According to DFT-HSE06, Ni3Cu (11-20) in R-3m, #166 (7.4 Å film) (remark: doubtful: it includes the strain energy of another functional's geometry) has a surface energy of 1.84 J/m². According to SevenNet-l3i5 (machine-learned potential), Y2CuO4 (110) in Cmce, #64 (12.3 Å film) has a surface energy of 1.36 J/m². According to DFT-PBEsol, ScHfTi2Sb2 (100) in I4mm, #107 (7.9 Å film) has a surface energy of 1.73 J/m². At the HSE12 level, Zr5Ti4Ir4 (110) in I4/m, #87 (7.5 Å film) (remark: doubtful: it includes the strain energy of another functional's geometry) shows a surface energy of 2.37 J/m². At the BEEF-vdW level, the (11-20) surface of In3Cu2Co2Sb3 in P3m1 (6.2 Å film) (remark: doubtful: it includes the strain energy of another functional's geometry) shows a surface energy of 0.66 J/m². At the DFT-PBEsol level, the (100) surface of eta-AuSn4 in Ccce (9.8 Å film) shows a surface energy of 0.67 J/m². According to PET-OMat-S (machine-learned potential), LiBa2AlS4 (001) in P21/m, #11 (15.6 Å film) has a surface energy of 0.44 J/m². At the HISS level, the (110) surface of V4W3Cr in P4/mmm (8.5 Å film) (remark: doubtful: it includes the strain energy of another functional's geometry) shows a surface energy of 3.38 J/m². At the rMS-RPBEl level, HfNbSn (100) in I4/mmm, #139 (6.0 Å film) (remark: doubtful: it includes the strain energy of another functional's geometry) shows a surface energy of 1.98 J/m². At the HISS level, L12 CrPt3 (311) in Pm-3m, #221 (3.5 Å film) (remark: doubtful: it includes the strain energy of another functional's geometry) shows a surface energy of 1.90 J/m². At the EAM (force field) level, Zr6Fe7 (10-11) in R-3m, #166 (12.7 Å film) shows a surface energy of 2.58 J/m². According to DFT-r2SCAN, Sc2ZrCoCu2Al3 (010) in Amm2, #38 (22.6 Å film) has a surface energy of 1.62 J/m². At the PET-OMat-S (machine-learned potential) level, the (11-20) surface of Ga4AlP5 in R3m (7.7 Å film) shows a surface energy of 0.77 J/m². According to TPSS, Pb2SnS3 (100) in Immm, #71 (8.3 Å film) (remark: doubtful: it includes the strain energy of another functional's geometry) has a surface energy of 0.23 J/m². According to GAM, Cs4KH5 (11-20) in R-3m, #166 (8.6 Å film) (remark: doubtful: it includes the strain energy of another functional's geometry) has a surface energy of 0.20 J/m². At the DFT-HSE06 level, SrAu2Cu (10-10) in R-3m, #166 (10.2 Å film) (remark: doubtful: it includes the strain energy of another functional's geometry) shows a surface energy of 0.85 J/m². According to DFT-r2SCAN, Li3CeSb2 (10-10) in P-3m1, #164 (3.9 Å film) has a surface energy of 0.94 J/m². At the HSE12 level, Nb2Ru6B (111) in Fm-3m, #225 (13.6 Å film) (remark: doubtful: it includes the strain energy of another functional's geometry) shows a surface energy of 3.08 J/m². According to DFT-r2SCAN, YTaN2O (010) in Pmc21, #26 (10.9 Å film) has a surface energy of 1.19 J/m². According to DFT-PBEsol, Ca4Pt3Ag (10-10) in R-3m, #166 (4.3 Å film) has a surface energy of 0.92 J/m². At the DFT-HSE06 level, WRhPt3Ni (110) in Cmcm, #63 (8.1 Å film) (remark: doubtful: it includes the strain energy of another functional's geometry) shows a surface energy of 1.75 J/m². At the DFT-HSE06 level, Pt2Ag3 (101) in I4/mmm, #139 (11.0 Å film) (remark: doubtful: it includes the strain energy of another functional's geometry) shows a surface energy of 1.14 J/m². At the PET-OMAD-S (machine-learned potential) level, Sr2PtIn6 (10-10) in P-3m1, #164 (11.2 Å film) shows a surface energy of 0.52 J/m². At the BEEF-vdW level, Fr2RbNbTe4 (100) in I-42m, #121 (9.2 Å film) (remark: doubtful: it includes the strain energy of another functional's geometry) shows a surface energy of 0.16 J/m². According to DFT-HSE06, LaYNi2Ge4 (110) in Amm2, #38 (5.9 Å film) (remark: doubtful: it includes the strain energy of another functional's geometry) has a surface energy of 1.20 J/m². According to DFT-PBEsol, the (100) surface of CsNaPo in P4/nmm (10.7 Å film) has a surface energy of 0.26 J/m². According to SevenNet-l3i5 (machine-learned potential), Au2Ag3Zn6 (100) in C2/m, #12 (12.5 Å film) has a surface energy of 0.61 J/m². According to r²SCAN+SOC, LaScAgGa (110) in F-43m, #216 (5.1 Å film) has a surface energy of 0.89 J/m². According to r²SCAN+rVV10, Sn2SiGe2 (010) in C2/m, #12 (5.7 Å film) (remark: doubtful: it includes the strain energy of another functional's geometry) has a surface energy of 0.72 J/m². According to DFT-PBEsol, the (0001) surface of Sc4Ir3 in R-3m (14.6 Å film) has a surface energy of 1.15 J/m². According to TM, Zr2NbCN2 (110) in I4/mmm, #139 (9.0 Å film) (remark: doubtful: it includes the strain energy of another functional's geometry) has a surface energy of 1.81 J/m². At the DFT-PBEsol level, the (11-20) surface of Co3PdNi in R3m (5.1 Å film) shows a surface energy of 2.36 J/m².